Calculated properties

When Mg$_2$GeO$_4$ (magnesium orthogermanate) in Imma is calculated with MACE-MPA-0 (machine-learned potential), the lowest q = 0 optical phonon frequency ν$_{opt}$ (minus sign if imaginary) is 148.7 1/cm. When CoW3 in Fm-3m is calculated with PET-OMat-S (machine-learned potential), the lowest q = 0 optical phonon frequency ν$_{opt}$ (minus sign if imaginary) is 131.1 1/cm. We ran PET-OMat-S+D3(BJ) (machine-learned potential) on Ag2HfWO6 in Fm-3m and found that its lowest q = 0 optical phonon frequency ν$_{opt}$ (minus sign if imaginary) is -144.8 1/cm. When AlB2-type tantalum diboride in P6/mmm is calculated with BLYP, the lowest q = 0 optical phonon frequency ν$_{opt}$ (minus sign if imaginary) is 352.1 1/cm. We ran SevenNet-0 (machine-learned potential) on Mg2FePtO6 in R-3 and found that its lowest q = 0 optical phonon frequency ν$_{opt}$ (minus sign if imaginary) is 153.0 1/cm. When SiO$_2$ (silicon(IV) oxide) in P6$_3$22 is calculated with PBEsol, the lowest q = 0 optical phonon frequency ν$_{opt}$ (minus sign if imaginary) is -25.06 1/cm, the mean electronic dielectric constant ε$_∞$ is 2.163, the long-wavelength refractive index n$_∞$ averaged over polarisation directions is 1.471 and the double refraction (n$_e$ − n$_o$) is 0.005. In experiments on SiO2 (amorphous), the electronic permittivity is 2.098 (extrapolated from visible refractive index, refractive index dispersion) and the refractive index is 1.458 (fibre core). In experiments on SiO2 (quartz, P3121), the size of the birefringence is 0.009 (approximate value). When FeRhPdGa in F-43m is calculated with PET-OMat-S (machine-learned potential), the lowest q = 0 optical phonon frequency ν$_{opt}$ (minus sign if imaginary) is 128.2 1/cm. When Co$_5$PtNi$_2$ in I4/mmm is calculated with EAM (force field), the lowest q = 0 optical phonon frequency ν$_{opt}$ (minus sign if imaginary) is 112.1 1/cm. When Ni$_5$Ge in C2/m is calculated with PET-OMat-S (machine-learned potential), the lowest q = 0 optical phonon frequency ν$_{opt}$ (minus sign if imaginary) is 144.6 1/cm. When AlTi4W5 in P4/mmm is calculated with SevenNet-0 (machine-learned potential) (remark: doubtful: it relaxed to a cell whose proportions differ from the given one's by over 8%), the lowest q = 0 optical phonon frequency ν$_{opt}$ (minus sign if imaginary) is 42.25 1/cm. When Zr$_3$CrIn$_2$C$_2$ in P3m1 is calculated with PBEsol, the lowest q = 0 optical phonon frequency ν$_{opt}$ (minus sign if imaginary) is 64.98 1/cm. We ran PET-MAD-S 1.6 (machine-learned potential) on Ba$_2$SrWS$_6$ in C2/m and found that its lowest q = 0 optical phonon frequency ν$_{opt}$ (minus sign if imaginary) is 36.12 1/cm. When CsCuF$_4$ in P4/mmm is calculated with SevenNet-0 (machine-learned potential), the lowest q = 0 optical phonon frequency ν$_{opt}$ (minus sign if imaginary) is 60.73 1/cm. When Ti$_3$Ru$_2$Tl$_3$ in P-62m is calculated with MACE-MPA-0 (machine-learned potential), the lowest q = 0 optical phonon frequency ν$_{opt}$ (minus sign if imaginary) is 48.93 1/cm. We ran PET-MAD-S 1.6 (machine-learned potential) on SnGe$_4$Si$_7$ in P3m1 and found that its lowest q = 0 optical phonon frequency ν$_{opt}$ (minus sign if imaginary) is 39.34 1/cm. When Nb$_4$W$_2$Ta$_3$ in P-3m1 is calculated with PET-OMat-S (machine-learned potential), the lowest q = 0 optical phonon frequency ν$_{opt}$ (minus sign if imaginary) is 75.32 1/cm. When Au$_3$BiS$_4$ in C2/m is calculated with PET-OMAD-S (machine-learned potential), the lowest q = 0 optical phonon frequency ν$_{opt}$ (minus sign if imaginary) is -150.1 1/cm. When CsScCuF$_6$ in P312 is calculated with SevenNet-0 (machine-learned potential), the lowest q = 0 optical phonon frequency ν$_{opt}$ (minus sign if imaginary) is -98.84 1/cm. When SrRuO$_3$ (monostrontium ruthenate) in P2$_1$/m is calculated with PBEsol, the lowest q = 0 optical phonon frequency ν$_{opt}$ (minus sign if imaginary) is 113.4 1/cm. We ran SevenNet-l3i5 (machine-learned potential) on W$_3$AlN$_4$ in Fmm2 and found that its lowest q = 0 optical phonon frequency ν$_{opt}$ (minus sign if imaginary) is -164.2 1/cm. We ran HISS on Mg$_4$LaGa$_3$ in P4/mmm and found that its lowest q = 0 optical phonon frequency ν$_{opt}$ (minus sign if imaginary) is 84.19 1/cm. When TaTi$_3$Bi$_2$P$_2$ in P3m1 is calculated with PET-MAD-S 1.6 (machine-learned potential), the lowest q = 0 optical phonon frequency ν$_{opt}$ (minus sign if imaginary) is 73.28 1/cm. We ran PBEsol on YPd$_2$Sn$_2$ in I4/mmm and found that its lowest q = 0 optical phonon frequency ν$_{opt}$ (minus sign if imaginary) is -31.05 1/cm, its reflectivity at 589 nm is 43.70 %, its n at 589 nm is 2.243, its imaginary refractive index (589 nm) is 2.328, its n at 193 nm is 1.521 and its imaginary refractive index (193 nm) is 2.027. When Ta$_2$Mo$_8$AlNi in P-1 is calculated with PBEsol, the lowest q = 0 optical phonon frequency ν$_{opt}$ (minus sign if imaginary) is 100.6 1/cm.